With r²SCAN, we obtain for HfNb₂Cr₈Al (R3m) a formation energy of 0.12 eV per atom.

Calculations on EuGa₃(BO₃)₄ (C2) with r²SCAN yield an electron density of states mass of 11 m_e, an effective density of conduction states at 300 K of 8.9e+20 per cm³, a distance to the next conduction band of its spin of 4.92 eV, a distance to the conduction bottom of the other spin of 3.95 eV, a hole mass of 3.0 m_e and a hole density of states mass of 2.0 m_e.

Calculations on Sr₂Pt₃Cu (R-3m) with r²SCAN yield an elastic constant (C11) of 195 GPa, an elastic constant (C12) of 83.3 GPa, an elastic constant (C13) of 70.1 GPa, an elastic constant (C33) of 181 GPa, an elastic constant (C44) of 36.6 GPa and an elastic constant (C14) of 4.4 GPa.

Calculations on KLiZnS2 (I-4m2) with r²SCAN yield a shear modulus of 18.8 GPa, a Young's modulus of 47.5 GPa, a Poisson ratio of 0.27, a density of 2.84 g/cm³, a hydrostatic bulk modulus of 33.4 GPa and a universal anisotropy index of 1.7.

Calculations on HfFe4Au (F-43m) with r²SCAN yield a mean Bader charge (Hf) of 1.62 e, a mean Bader charge (Fe) of -0.15 e and a mean Bader charge (Au) of -1.02 e.

With r²SCAN, we obtain for EuMgGe (Pnma) a shear modulus of 35.0 GPa, a Young's modulus of 84.6 GPa, a Poisson ratio of 0.21, a density of 5.67 g/cm³, a hydrostatic bulk modulus of 47.5 GPa and a universal anisotropy index of 0.59.

With r2SCAN+rVV10, we obtain for C8H12N6O7 (P21) a hole mass (along b) of 9.5 m_e.

Calculations on C14 Laves phase DyTc₂ with r²SCAN yield a reflectance (450 nm) of 62 %, a reflectance (550 nm) of 63 %, a reflectance (633 nm) of 65 % and a reflectance (650 nm) of 65 %.

Calculations on Bi2InTe4 (R-3m) with r2SCAN+rVV10 yield a shear modulus of 12.9 GPa, a Young's modulus of 34.3 GPa, a Poisson ratio of 0.33, a density of 7.36 g/cm³, a hydrostatic bulk modulus of 32.9 GPa and a universal anisotropy index of 0.14.

With r2SCAN shifted to the HSE06 gap, we obtain for Rb₃PdF₅ (P4/mbm) an onset of direct absorption at 1 per μm of 4.79 eV, a calculated onset above band gap of 0.08 eV, an onset of direct absorption at 10 per μm of 7.36 eV, a direct absorption at 589 nm of 0.00 per μm and an efficiency of an ideal solar cell 0.5 μm thick by direct absorption of 0.0 %.

Calculations on La2Sc2O (P4/mmm) with r²SCAN yield a states at the Fermi level per eV per atom of its element (La 5d) of 0.60, a states at the Fermi level per eV per atom of its element (La 4f) of 0.090, a states at the Fermi level per eV per atom of its element (Sc 3d) of 0.75 and a states at the Fermi level per eV per atom of its element (O 2p) of 0.014.

Calculations on CaZrCl₆ (P-31c) with r2SCAN+rVV10 yield an electron density of states mass of 11 m_e, an effective density of conduction states at 300 K of 9.7e+20 per cm³, a distance to the next conduction band of 0.00 eV, a hole mass of 7.2 m_e, a hole density of states mass of 14 m_e and an effective density of valence states at 300 K of 1.3e+21 per cm³.